Calculated properties

formula & symmetry & system & functional & remark & defect formation energy [eV] \\
\hline
VTaO$_{4}$ & Cmmm & neutral vanadium monovacancy (v$_{\mathrm{V}}$), 24-atom cell, chemical potentials of the pure elements & DFT (PBE) & - & 3.04 \\
Na4Pd3AuPb4 & C222 & neutral Na vacancy, 24-atom cell, from the pure elements & DFT (r2SCAN) & doubtful: it includes the strain energy of another functional's geometry & 0.65 \\
ScZnInO$_{4}$ & R3m & neutral interstitial Cu (Cu$_{\mathrm{i}}$), 28-atom cell, chemical potentials of the pure elements & DFT (PBE) & - & 3.14 \\
trigonal Te & P3121 & neutral Te interstitial, 27-atom cell, from the pure elements & MACE-MPA-0+D3(BJ) (machine-learned potential) & doubtful: it relaxed to a cell whose proportions differ from the given one's by over 8% & 2.27 \\
ordered In$_{0.5}$Al$_{0.5}$Sb & P-4m2 & neutral Al on the Sb site (Al$_{\mathrm{Sb}}$), 32-atom cell, chemical potentials of the pure elements & DFT (r2SCAN) & - & 2.37 \\
HfZr4C2N3 & Cm & neutral H interstitial, 30-atom cell, from the pure elements & rev-vdW-DF2 & doubtful: it includes the strain energy of another functional's geometry & 1.36 \\
Ge$_{2}$BiSb$_{3}$Te$_{8}$ & P1 & neutral Te monovacancy (V$_{\mathrm{Te}}$) (site 1 of 8), 28-atom cell, chemical potentials of the pure elements & SevenNet-l3i5 (machine-learned potential) & - & 0.59 \\
YScAl$_{4}$N$_{6}$ & Cm & neutral N monovacancy (V$_{\mathrm{N}}$) (site 2 of 4), 36-atom cell, chemical potentials of the pure elements & RPBE & doubtful: it includes the strain energy of another functional's geometry & 4.20 \\